Simulation summary

V_O defect in amorphous InGaZnO₄ with a low density of 5.53 g/cm³, independent structural model 3 with 168 atoms
functional: HSE06 + transition-state theory with r²SCAN prefactors
remark: a learned potential made the glass; not checked against measurements; corrected for the glass's own relaxation
log₁₀ Dq (cm² s⁻¹), q = +2, at 100 °C: -18.6
log₁₀ Dq (cm² s⁻¹), q = +2, at 200 °C: -15.1
log₁₀ Dq (cm² s⁻¹), q = +2, at 300 °C: -12.8
log₁₀ Dq (cm² s⁻¹), q = +2, at 400 °C: -11.2